DFT results

Ba2PtO3 [Immm], (101) surface, ending in Ba over O
functional: r2SCAN meta-GGA
remark: The ionisation energy lies outside the usual range, so it may be wrong
direction-averaged surface stress (tensile positive): 1.4 N/m

zircon ThGeO4(110), terminated by 2 O over ThGe
functional: r2SCAN meta-GGA
calculated surface bandgap E_g: 4.28 eV

NpRh2Ge2 [I4/mmm], (001) surface, ending in Ge over 2 Rh
functional: r2SCAN meta-GGA
E_vac − E_F: 4.60 eV

BaPr2Sc2O7 [P42/mnm], O vacancy, site 8j at 0.31 0.31 0.29
functional: r2SCAN with HSE06 band edges
remark: further charges may be stable; 4f levels left out
trap level E_t − E_v (2+/+): 3.06 eV
trap depth E_c − E_t (2+/+): 2.12 eV
trap level E_t − E_v (+/0): 3.97 eV
trap depth E_c − E_t (+/0): 1.20 eV

Mg6Ge2Si(110) [Immm, #71], terminated by 3 Mg over Ge2Si
functional: r2SCAN meta-GGA
direction-averaged surface stress (tensile positive): 0.6 N/m

ordered Sn0.5Ge0.5Te [R3m, #160], point defect Sb_{Sn}, defect formation energy minimized over growth conditions
functional: r2SCAN+rVV10 with HSE06 band edges
formation energy in the +1 charge state with the Fermi level at the valence band maximum: 0.52 eV
formation energy in the 0 charge state with the Fermi level at the valence band maximum: 0.14 eV
formation energy in the -1 charge state with the Fermi level at the valence band maximum: 0.15 eV

BaTeO3(010) [P21/m, #11], terminated by O over BaTeO
functional: r2SCAN meta-GGA
direction-averaged surface stress (tensile positive): -0.5 N/m

GaN, Hf migration by the interstitial mechanism, wurtzite, charge +2
functional: RPA+ on HSE06's orbitals
remark: In r2SCAN a form with the displaced host atom further from the guest, or the host further rearranged, lies up to 0.1 eV below the lowest compact form; this method missed its lab check
migration energy barrier E_m within the (0 0 1) plane: 1.75 eV

cubic Y2O3, H_{i}-V_{Y} pair
functional: PBE0
metastable trap level E_t − E_v (−/2−): 1.88 eV

NiYSi(101) [Pnma, #62], terminated by Y over NiYSi
functional: r2SCAN meta-GGA
E_vac − E_F: 2.79 eV

sphalerite ZnTe, V_{Te}-Al_{Zn} pair
functional: HSE06 hybrid DFT
remark: Al_Zn–v_Te can rearrange into a lower defect
trap level E_t − E_v (3+/+): 0.40 eV
trap depth E_c − E_t (3+/+): 1.83 eV

hexagonal La2O3, hydrogen hopping between interstitial positions, q = -1
functional: RPA+ on r2SCAN's orbitals
remark: this method missed its lab check
migration energy barrier E_m within the (0 0 1) plane: 1.36 eV